formula & symmetry & system & functional & remark & result \\
\hline
tetragonal Cs2 H4 Ni1 & I4/mmm, #139 & (100) slab, 15.2 Å film & HSEsol & - & theoretical band gap 2.6 eV \\
rhombohedral Cl6 Nb1 Rb1 & R-3m, #166 & (11-20) slab, 4.8 Å film & DFT-PBEsol & - & theoretical band gap 2.4 eV \\
orthorhombic Cr1 Mn4 Ta1 & Amm2, #38 & - & DFT-r2SCAN & doubtful & volume 15 Å³ per atom \\
trigonal Ag1 Al5 & P3m1, #156 & germanium replacing aluminum (Ge_Al) (site 6 of 10), 1 in 40 & DFT-HSE06 & - & substitution energy 0.5 eV \\
monoclinic Hf1 Te8 Ti1 Zr2 & P2/m, #10 & bromine replacing tellurium (Br_Te) (next to 1 Ti and 2 Zr), 1 in 16 & r2SCAN+D3(BJ) & - & density of states within about 0.4 eV of the Fermi level 0.376 states/eV per atom \\
rhombohedral Mn3 Sb2 & R-3m, #166 & - & DFT-r2SCAN & doubtful & lowest optical phonon at the zone centre (negative if imaginary) 54.90 cm⁻¹ \\
monoclinic C2 Cs1 O2 & C2/m, #12 & neutral interstitial hydrogen atom (Hᵢ), 40-atom cell & WC & - & net spin moment of the cell 1 μB; largest spin moment on one atom 0.417 μB \\
tetragonal La1 Ru1 Sn3 & I4mm, #107 & - & r2SCAN+rVV10 & - & density of states within about 0.4 eV of the Fermi level 0.412 states/eV per atom \\